V4AlC2 [Cmcm] by r²SCAN -> mean interband ε″ (800–2500 nm) 35